wurtzite ZnO, Li interstitial (Li_i), charge +1, C3v symmetry
functional: HSE06 at r2SCAN's lattice
average Li–O bond length over 3 bonds to the defect Li: 1.912 angstrom